When the reaction Si-O + H2O → Si-OH + H-O of one molecule with one Si-O bond in Hf2Si2O5N2 in non-crystalline form (at one 1.64 Å bond picked for a low transition state, with the attacked Si bonded to 3 O and 1 N, and the leaving O to 1 Si and 2 Hf at angles of 90° and 138° to the bond, at the transition state) is calculated with r2SCAN+rVV10 (remark: a learned potential made the glass; other bonds change too; the attacked bond doesn't fully break), the q_Bader(attacked Si) is 3.18 e, the atoms-in-molecules (AIM) net charge of the leaving oxygen is -1.50 e, the QTAIM charge of the molecule's O atom is -1.32 e and the q_Bader(transferred H) is 0.66 e. We ran HSE06 hybrid DFT on migration of the oxygen interstitial in cubic BAs [F-43m] (path: the lowest for long-range travel, charge 0) (remark: not checked against measurements) and found that its lowest principal component of the activation elastic dipole tensor, transition state minus the orientation average of the ground state (positive if the crystal expands) is -18.3 eV, its middle principal value of the elastic dipole difference between the transition state and the orientational average of the ground state, positive for expansion is -0.9 eV and its largest principal value of the saddle-point elastic dipole tensor relative to the orientationally averaged ground-state dipole tensor (positive for lattice expansion) is 13.3 eV. When a nitrogen substitutional on oxygen in β-Ga2O3 (q = -1, 4-fold coordinated O site, host O–Ga bond lengths 1.87–2.07 Å) is calculated with r2SCAN meta-GGA (remark: such values missed their lab check), the initial-state ΔBE(O 1s) vs. defect-free crystal (single atom at r = 2.6 Å from defect center) is -0.66 eV, the initial-state O 1s core-level shift (CLS) in binding energy vs. pristine bulk, mean over 2 atoms 2.7 Å from the defect centre is -0.68 eV, the initial-state O 1s core-level shift (CLS) in binding energy vs. pristine bulk, mean over 4 atoms 2.9 Å from the defect centre is -0.46 eV, the initial-state O 1s core-level shift (CLS) in binding energy vs. pristine bulk, mean over 2 atoms 3.0 Å from the defect centre is -0.44 eV and the initial-state O 1s core-level shift (CLS) in binding energy vs. pristine bulk, mean over 2 atoms 3.1 Å from the defect centre is -0.45 eV. We ran a collision-limit estimate on ωB97M-V//PBE0-D3(BJ) on the gas-phase reaction BMe2(SiH3) → BMe(SiH3) + Me (remark: not checked against measurements) and found that its maximum possible log10 k∞ at 200 °C, k∞ in s⁻¹ is -28.6, its maximum possible log10 k∞ at 300 °C, k∞ in s⁻¹ is -20.5 and its maximum possible log10 k∞ at 400 °C, k∞ in s⁻¹ is -14.8.